DFT results

PbSi2N4 in Cc, monoclinic, constrained to the GeSi2N4 lattice by GLLB-SC → calculated band gap 2.95 eV
IrRh2Sn intermetallic in I4/mmm, tetragonal, under uniaxial strain of +3.6% in the [001] direction, other dimensions fixed by MACE-MPA-0 (machine-learned potential) → energy relative to the unstrained cell 20.17 meV/atom, uniaxial stress, positive in tension 11.10 GPa
CdZnTe2 in P3m1, +2% biaxial strain in the (0001) plane by GLLB-SC → mean electron effective mass 0.09 electron masses
GeS2 (germanium disulfide) in I-42d, tetragonal by GLLB-SC → calculated band gap 4.19 eV [measured: GeS2 (amorphous): optical gap = 3.2 eV (298 K, approximate)]
indium gallium telluride (In3GaTe4), 2D form, isotropic in-plane strain of +1.5% by PBE → energy relative to the unstrained cell 2.461 meV/atom, mean in-plane stress, positive in tension 0.781 N/m
TlBiSe2 in R-3m, +2% biaxial strain in the (0001) plane by PBEsol (remark: without LO-TO splitting) → highest zone-center phonon frequency 140 cm⁻¹
magnesium zinc oxide (MgZnO2) in Pmn2_1, orthorhombic, -2% biaxial strain parallel to (001) by PBE → hole mass (harmonic mean over directions) 0.848 m_e, energy relative to the unstrained cell 6.014 meV/atom, mean in-plane stress, positive in tension -3.979 GPa
hafnium titanium silicide (HfTiSi4) in Amm2, orthorhombic, -0.5% biaxial strain parallel to (010) by PBE → longest distance from Si to its first shell of neighbours 2.800 Å, strain normal to the (010) plane 0.360 %